DFT results

r2SCAN meta-GGA predicts that SnPbCSi (Pmm2) (3 + 3 superlattice) has a mean atomic volume of 22.7 Å³ per atom.